DFT results

ωB97X-D3(BJ) gives the WCl2F4 + HCl → WCl3F3 + HF TS (protolysis, gas phase) (singlet pathway) a W-F distance (breaking bond) of 2.09 Å, a W-F Mayer bond order (breaking bond) of 0.57, a H-Cl distance (breaking bond) of 1.46 Å, a H-Cl Mayer bond order (breaking bond) of 0.60, a W-Cl distance (forming bond) of 2.69 Å and a W-Cl Mayer bond order (forming bond) of 0.55.